Computed values

* SrHBr (100) surface (P4/nmm), 10.5 Å film: r2SCAN meta-GGA calculated energy band gap 4.26 eV
* Si5GeN8 (I-4), In substituting for Si (site 2 of 2), 20% In: PBE+D3(BJ) total spin moment per cell 0.999 μB, largest local magnetic moment (spin contribution) 0.116 μB